We ran DFT (PBEsol) on the (110) surface of ZrRhCuIn (space group F-43m) (6.8 Å film) and found that its average DOS within approximately ±0.2 eV of the Fermi level is 0.672 states/eV per atom. We ran vdW-DF on Ba2ZnAl2 (space group Immm, #71) and found that its average DOS within approximately ±0.2 eV of the Fermi level is 0.832 states/eV per atom. When the MnPt5Ni6 (010) surface (space group Cmmm, #65) (11.2-Å-thick slab) is calculated with DFT (PBEsol), the average DOS within approximately ±0.2 eV of the Fermi level is 1.550 states/eV per atom, the spin polarisation in the vicinity of the Fermi level is -28.34 % and the maximum spin magnetic moment on a single atom is 3.255 Bohr magnetons. We ran hybrid DFT (HSE06) on the ThAsS (100) surface (space group P4/nmm, #129) (6.0-Å-thick slab) and found that its average DOS within approximately ±0.2 eV of the Fermi level is 0.304 states/eV per atom.